HSE06@PBE run on Na₃TaNb₂O₉ in P-3m1 finished: calculated VBM–CBM gap = 3.66 eV